With DFT-HSE06, we obtain for RbCoCrTe3 [P21/m] a computed band gap of 0.00 eV. With DFT-HSE06, we obtain for GdMoO4Br [P-1] a computed band gap of 2.89 eV. With r²SCAN+rVV10, we obtain for Al3Te3I [#62] a computed band gap of 2.19 eV. With DFT-r2SCAN, we obtain for LaCo2GaC [Cmcm] a computed band gap of 0.00 eV.